DFT results

1. tetragonal BaPd$_2$PAs (P4/mmm, #123), (001) plane strained biaxially by +2%: PBE (remark: doubtful) density of states N(E) averaged over approximately E$_F$ ± 0.2 eV 0.341 states/eV per atom
2. Pt3TeSe5 (Cm), +1.6% biaxial strain in the (010) plane, other dimensions held: PBE+D3(BJ) density of states N(E) averaged over approximately E$_F$ ± 0.2 eV 0.284 states/eV per atom, total energy per atom referenced to zero strain 5.145 meV atom⁻¹, mean in-plane stress σ$_∥$ (positive = tensile) 2.422 GPa
3. orthorhombic AuCuSn$_8$ (C222, #21), +1% [100] uniaxial strain: optB88-vdW (remark: doubtful) density of states N(E) averaged over approximately E$_F$ ± 0.2 eV 0.529 states/eV per atom
4. rhombohedral TiTaGe$_2$ (R-3m, #166): PBEsol density of states N(E) averaged over approximately E$_F$ ± 0.2 eV 0.593 states/eV per atom, Fermi velocity averaged over the Fermi surface 4.087 10⁵ m/s
5. tetragonal Pb$_2$HgSn$_2$Te$_5$ (P4mm, #99), P = 2 GPa: r²SCAN+rVV10 density of states N(E) averaged over approximately E$_F$ ± 0.2 eV 0.266 states/eV per atom
6. orthorhombic AgCo$_2$Ni (Pmm2, #25): PBEsol density of states N(E) averaged over approximately E$_F$ ± 0.2 eV 1.202 states/eV per atom, Fermi velocity averaged over the Fermi surface 2.327 10⁵ m/s, spin polarisation near the Fermi level -71.65 %, maximum atom-resolved spin moment 1.870 μ_B
7. GaBNSb (R3m): rev-vdW-DF2 density of states N(E) averaged over approximately E$_F$ ± 0.2 eV 0.141 states/eV per atom
8. cubic TaGe (F-43m, #216): r²SCAN+rVV10 density of states N(E) averaged over approximately E$_F$ ± 0.2 eV 0.691 states/eV per atom, Fermi velocity averaged over the Fermi surface 4.290 10⁵ m/s
9. TaWS2Se2 (P3m1), -4.5% biaxial strain in the (0001) plane: PBE density of states N(E) averaged over approximately E$_F$ ± 0.2 eV 0.522 states/eV per atom
10. Be2NiCo (Fm-3m): r²SCAN+rVV10 density of states N(E) averaged over approximately E$_F$ ± 0.2 eV 0.332 states/eV per atom, Fermi velocity averaged over the Fermi surface 5.580 10⁵ m/s
11. Al4NPAs2 (Pmm2): PBE+D3(BJ) density of states N(E) averaged over approximately E$_F$ ± 0.2 eV 0.199 states/eV per atom
12. cubic RuNi$_2$Sn (Fm-3m, #225): PBEsol density of states N(E) averaged over approximately E$_F$ ± 0.2 eV 1.385 states/eV per atom, Fermi velocity averaged over the Fermi surface 1.518 10⁵ m/s
13. rhombohedral La$_2$MnAlO$_6$ (R-3, #148): r²SCAN density of states N(E) averaged over approximately E$_F$ ± 0.2 eV 0.301 states/eV per atom, spin polarisation near the Fermi level 100 %, maximum atom-resolved spin moment 3.713 μ_B
14. tetragonal NbNiAl$_2$ (I-4m2, #119): WC density of states N(E) averaged over approximately E$_F$ ± 0.2 eV 0.868 states/eV per atom, Fermi velocity averaged over the Fermi surface 2.861 10⁵ m/s
15. Nb3WMo3 (R3m), +3% biaxial strain in the (0001) plane: LDA density of states N(E) averaged over approximately E$_F$ ± 0.2 eV 0.794 states/eV per atom
16. rhombohedral Ti$_4$MoC$_5$ (R-3m, #166): LAK density of states N(E) averaged over approximately E$_F$ ± 0.2 eV 0.209 states/eV per atom
17. hexagonal ZrRuC (P-62m, #189): r²SCAN density of states N(E) averaged over approximately E$_F$ ± 0.2 eV 0.473 states/eV per atom
18. C15 ZrMo$_2$ (Fd-3m, #227), +1.6% uniaxial deformation along [110], cell otherwise fixed: LDA density of states N(E) averaged over approximately E$_F$ ± 0.2 eV 0.571 states/eV per atom
19. rhombohedral ordered Hf$_{0.4}$Ti$_{0.6}$N (R-3m, #166), +2.4% uniaxial deformation along [0001], cell otherwise fixed: PBE density of states N(E) averaged over approximately E$_F$ ± 0.2 eV 0.388 states/eV per atom
20. rhombohedral Pd$_3$TeO$_6$ (R3, #146): PBE density of states N(E) averaged over approximately E$_F$ ± 0.2 eV 0.389 states/eV per atom
21. tetragonal Nb$_2$Zr$_2$CN (P4mm, #99): PBEsol density of states N(E) averaged over approximately E$_F$ ± 0.2 eV 0.687 states/eV per atom, direction-averaged Drude plasma frequency 4.297 eV, Drude plasma frequency for light polarized in the basal plane 4.978 eV, Drude ħω_p (c-axis component) 2.411 eV, orientation-averaged ρλ product 11.65 10⁻¹⁶ Ω m², bulk resistivity × MFP, basal plane 9.145 10⁻¹⁶ Ω m²
22. VFeC (P3m1), -0.8% uniaxial strain along [0001]: PW91 density of states N(E) averaged over approximately E$_F$ ± 0.2 eV 0.922 states/eV per atom, Fermi velocity averaged over the Fermi surface 2.307 10⁵ m/s, spin polarisation near the Fermi level 18.80 %, maximum atom-resolved spin moment 1.042 μ_B
23. cubic ordered Zr$_{0.25}$Ti$_{0.75}$N (Pm-3m, #221): r²SCAN density of states N(E) averaged over approximately E$_F$ ± 0.2 eV 0.432 states/eV per atom
24. cubic PtZnSi (F-43m, #216), same cell size and shape as PtCdSi: AM05 density of states N(E) averaged over approximately E$_F$ ± 0.2 eV 0.459 states/eV per atom, Fermi velocity averaged over the Fermi surface 8.806 10⁵ m/s